Computed values

Formula & Symmetry & Case & Method & Work function [eV] \\
\hline
Zr8N7(2 0 -1) slab & C2/m & top layer Zr4N3, then Zr4N4 & DFT-r2SCAN & 2.69 \\
Mn2Al3 & P4132 & (100) surface, ending in half a plane of Al over Mn & DFT-r2SCAN & 4.19 \\
YAg2Si2 & I4/mmm & (101) surface, ending in Y over Ag & DFT-r2SCAN & 2.69 \\
TiNbO4 & Cm & (11-1) surface, ending in 3 O over 2 Ti & DFT-r2SCAN & 4.73 \\
SrRhPt & Imma & (001) surface, ending in 2 Pt over Sr & DFT-r2SCAN & 4.07 \\
SrLaGa3 & Cmcm & (130) surface, ending in Ga over Ga and La & DFT-r2SCAN & 3.48 \\
CuAl2O4(1 1 1) slab & Fd-3m & top layer a half-occupied layer of Al, then Cu & DFT-r2SCAN & 4.89 \\
Cr2AlC & R3m & (01-12) surface, ending in Al over Cr & DFT-r2SCAN & 4.32 \\
CaFeO3 & Pnma & (010) surface, ending in O over Fe & DFT-r2SCAN & 5.78 \\
Nb6SbTe(1 1 0) slab & Pm-3 & top layer a half-occupied layer of SbTe, then 2 Nb & DFT-r2SCAN & 4.06 \\
Hf4ZrC4(1 1 0) slab & I4/m & top layer HfC, then C & DFT-r2SCAN & 3.44 \\
SrPdSn3 & I4mm & (101) surface, ending in half a plane of Sr over Sn and Pd & DFT-r2SCAN & 3.05 \\
Mn3GeC(1 0 1) slab & I4/mcm & top layer a half-occupied layer of C, then Mn & DFT-r2SCAN & 4.53 \\
Sr11In3Ga4(1 0 0) slab & Fm-3m & top layer Sr6In4, then 4 Sr & DFT-r2SCAN & 2.96 \\
Zr3ON(10-11) slab & R-3 & top layer Zr, then O & DFT-r2SCAN & 2.81 \\
CrB4(0 1 1) slab & Immm & top layer B, then Cr & DFT-r2SCAN & 4.73 \\
Y3SiTe2 & Immm & (011) surface, ending in half a plane of Te over Y & r²SCAN+rVV10 & 3.77 \\
Mn5Co3(0 0 1) slab & Cmmm & top layer Mn3Co, then Mn2Co2 & DFT-r2SCAN & 4.66 \\
Ti2Ag(0 0 1) slab & I4/mmm & top layer Ti, then Ti & DFT-r2SCAN & 4.02 \\
ZrAu2(1 0 1) slab & I4/mmm & top layer a half-occupied layer of Au, then Zr & DFT-r2SCAN & 4.28 \\
Pt7Cu(1 1 0) slab & Fm-3m & top layer 4 Pt, then Pt3Cu & DFT-r2SCAN & 5.13 \\
Sr3Ir4Sn4(1 1 0) slab & I-43m & top layer SrIr2Sn2, then Ir & DFT-r2SCAN & 3.53 \\
Ba2IrPtZn6(1 1 1) slab & Fm-3m & top layer a half-occupied layer of Pt, then BaZn3 & DFT-r2SCAN & 2.88 \\
Au3SnSb2 & I4/mmm & (101) surface, ending in Sb over Au & DFT-r2SCAN & 4.66 \\
Sc2Te(1 0 1) slab & Pnma & top layer Sc, then Sc & DFT-r2SCAN & 2.97 \\
zinc-blende CoN(3 3 1) slab & - & top layer Co, then N & DFT-r2SCAN & 4.85 \\
BaAg3Al2(1 1 0) slab & Cmcm & top layer Ba, then 2 Al & DFT-r2SCAN & 2.38 \\
SiB6(0001) slab & R-3m & top layer 3 B, then 3 B & DFT-r2SCAN & 5.08 \\
Sc3Zn5 & I4/mmm & (101) surface, ending in Sc over Zn and Sc & DFT-r2SCAN & 3.21 \\
SrHfPt(1 0 2) slab & P4/nmm & top layer Pt, then Sr and Hf & DFT-r2SCAN & 2.89 \\
Sr5In3(0 0 1) slab & I4/mcm & top layer 2 Sr, then SrIn2 & DFT-r2SCAN & 2.49 \\
MgRuSn4(0 0 1) slab & I4/mcm & top layer a half-occupied layer of Mg, then 2 Sn & DFT-r2SCAN & 3.70 \\